First-principles data

Compound & Symmetry & System & Method & Result \\
\hline
cadmium pyrovanadate & C2/m & T/K = 300 & DFT (r2SCAN) & third-order anharmonic force in classically sampled thermal configurations as a percent of the harmonic force 16; 100 × τ$_{4ph}$⁻¹/τ$_{total}$⁻¹ for heat-carrying modes 19; tunnelling contribution as a percentage of thermal conductivity 16 \\
Cu2In2O5 & Pna21 & - & r2SCAN and HSE06 & maximum polar LO phonon wavenumber 648 cm^-1 \\